Simulation summary

Task: estimate the r²SCAN result for OsW(100) surface (space group Pmma, orthorhombic).
Answer: E<sub>surf</sub> 2.70 J/m²

Task: estimate the r²SCAN result for W<sub>4</sub>ZrY<sub>7</sub>N<sub>16</sub>(11-20) surface (space group R-3m, rhombohedral).
Answer: E<sub>surf</sub> 1.31 J/m²

Task: estimate the r²SCAN+rVV10 result for the (210) surface of Cs2RbBiTe3 (space group P213).
Answer: E<sub>surf</sub> 0.28 J/m²

Q: What does r²SCAN+rVV10 give for Ca<sub>2</sub>O<sub>2</sub>F<sub>2</sub>(11-1) surface (space group C2/m, monoclinic)?
A: The E<sub>surf</sub> is 0.69 J/m².

Q: What does r²SCAN give for the (01-12) surface of BiInO3 (space group R3c)?
A: The E<sub>surf</sub> is 0.75 J/m².

Q: What does r²SCAN+rVV10 give for AgTe<sub>3</sub>(10-11) surface (space group R-3m, rhombohedral)?
A: The E<sub>surf</sub> is 0.31 J/m².

Task: estimate the r²SCAN+rVV10 result for RhSi<sub>4</sub>O<sub>8</sub>N<sub>2</sub>Br(012) surface (space group P2<sub>1</sub>/m, monoclinic) (remark: perhaps lowered by a distortion).
Answer: E<sub>surf</sub> 0.66 J/m²

Task: estimate the r²SCAN result for Mn<sub>3</sub>GeAs<sub>4</sub>(100) surface (space group I-42m, tetragonal).
Answer: E<sub>surf</sub> 0.81 J/m²

Q: What does r²SCAN give for PdCu<sub>3</sub>Bi<sub>2</sub>O<sub>7</sub>(10-1) surface (space group P2/m, monoclinic) (remark: perhaps lowered by a distortion)?
A: The E<sub>surf</sub> is 0.67 J/m².

Task: estimate the LDA result for the (20-21) surface of ThIrSn (space group P-62m).
Answer: E<sub>surf</sub> 1.47 J/m²

Task: estimate the r²SCAN result for Al<sub>4</sub>BeTe<sub>7</sub>(100) surface (space group C2, monoclinic).
Answer: E<sub>surf</sub> 0.40 J/m²

Q: What does r²SCAN+rVV10 give for Ga<sub>8</sub>Sr<sub>4</sub>Ge<sub>15</sub>(10-11) surface (space group R3, rhombohedral) (remark: may be polar)?
A: The E<sub>surf</sub> is 0.95 J/m².

Q: What does r²SCAN give for HfCdN<sub>2</sub>(10-17) surface (space group R-3m, rhombohedral)?
A: The E<sub>surf</sub> is 1.30 J/m².

Task: estimate the r²SCAN result for SnTiF<sub>6</sub>(110) surface (space group Cc, monoclinic) (remark: may be polar).
Answer: E<sub>surf</sub> 0.27 J/m²

Task: estimate the r²SCAN result for the (010) surface of Tl2Ag2TeS (space group P21/m).
Answer: E<sub>surf</sub> 0.26 J/m²

Q: What does GGA-PBEsol give for Re<sub>2</sub>WTi(0001) surface (space group R-3m, rhombohedral)?
A: The E<sub>surf</sub> is 3.63 J/m².

Task: estimate the r²SCAN+rVV10 result for the (11-23) surface of YBiZrO4Se (space group R3m).
Answer: E<sub>surf</sub> 0.95 J/m²

Task: estimate the r²SCAN result for BiPb<sub>4</sub>In(010) surface (space group Amm2, orthorhombic) (remark: perhaps lowered by a distortion).
Answer: E<sub>surf</sub> 0.30 J/m²

Q: What does r²SCAN give for the (0001) surface of LiAl2B4N (space group R-3m)?
A: The E<sub>surf</sub> is 1.05 J/m².

Q: What does r²SCAN+U give for MgTiB<sub>2</sub>O<sub>6</sub>(10-14) surface (space group R-3, rhombohedral)?
A: The E<sub>surf</sub> is 0.97 J/m².

Task: estimate the r²SCAN result for Al<sub>8</sub>Ca<sub>12</sub>Sb<sub>15</sub>As(001) surface (space group Pm, monoclinic) (remark: may be polar).
Answer: E<sub>surf</sub> 0.60 J/m²

Q: What does r²SCAN give for GaRhZrMg(100) surface (space group F-43m, cubic)?
A: The E<sub>surf</sub> is 1.40 J/m².

Q: What does r²SCAN give for TiPbBa<sub>2</sub>O<sub>6</sub>(010) surface (space group Amm2, orthorhombic)?
A: The E<sub>surf</sub> is 0.90 J/m².

Task: estimate the r²SCAN result for SnHgSrBa(110) surface (space group F-43m, cubic).
Answer: E<sub>surf</sub> 0.55 J/m²